DFT results

MnFe2Ni9 [Cmmm], -1.5% biaxial strain in the (001) plane
functional: DFT (PBE)
net spin moment: 1.20 Bohr magnetons per atom